Calculated properties

formula, space group, case, functional, remark, result
InRh2Ta2, -, "thin film exposing the (001) face, approximately 8 Å thick, indexed in the ordered unit cell, with Mo on the outermost Ta sites", HSE06 hybrid DFT, -, density of states within about 0.2 eV of the Fermi level 1.126 states/eV per atom
Cu4PdYb, F-43m, "Ni at the Cu position (NiCu), 1-in-16 replacement", HSE06 hybrid DFT, -, substitution energy 0.21 eV
Al3AuLa2Zn4, P-4m2, "neutral La antisite on the Al site (LaAl) (4-fold site), 30-atom supercell, referenced to the pure elements", HSE06 hybrid DFT, doubtful: it includes the strain energy of another functional's geometry, defect formation energy 1.17 eV
NaPSe3, P-1, -, DD-PBE0, -, calculated widest gap near the Fermi level 1.781 eV; calculated gap between filled and empty levels 1.781 eV
Al2Co2IrRhTi2, P-4m2, -, HSE03, -, density of states within about 0.4 eV of the Fermi level 0.243 states/eV per atom; spin polarisation near the Fermi level 98.07 %; largest spin moment on one atom 1.595 μB
chalcopyrite copper aluminium disulphide, I-42d, "Sn at the Cu position (SnCu), 1-in-10 replacement", HSE06 hybrid DFT, doubtful: it includes the strain energy of another functional's geometry, substitution energy 3.68 eV
Ba2CaUO6, P21/c, "(010) surface, 12.2 Å film", HSEsol, -, calculated smallest direct gap 3.458 eV
AlCoNiPt, R3m, "(11-20)-oriented surface, d_slab = 8.1 Å", DFT-LDA, -, density of states within about 0.2 eV of the Fermi level 1.180 states/eV per atom; spin polarisation near the Fermi level -57.02 %; largest spin moment on one atom 1.430 μB